DFT results

With DFT (r2SCAN), we obtain for tetragonal LaPd5InP2 (P4/mmm) a states at the Fermi level of 0.44 per eV per atom.
Calculations on monoclinic CuMgO2 (P21/m) with DFT (r2SCAN) yield a bulk over shear modulus of 1.58, a longitudinal sound speed of 6.67 km/s, a transverse sound speed of 3.91 km/s, a mean sound speed of 4.33 km/s, a Debye temperature of 601 K and a minimum lattice thermal conductivity of 1.7 W/(m K).
Calculations on tetragonal Ni14GaAl (P4/mmm) with DFT (r2SCAN) yield a plasma frequency of 4.59 eV, a rms Fermi velocity of 2.87 ×10⁵ m/s, a resistivity times mean free path of 9.73 ×10⁻¹⁶ Ω m², a lowest plasma frequency of 4.17 eV, a highest plasma frequency of 4.78 eV and a resistivity times mean free path along best axis of 9.04 ×10⁻¹⁶ Ω m².
Calculations on orthorhombic Tm2ReC2 (Pnma) with DFT (r2SCAN) yield a nearest neighbours (Re–C) of 1.91 Å and a nearest neighbours (Tm–C) of 2.45 Å.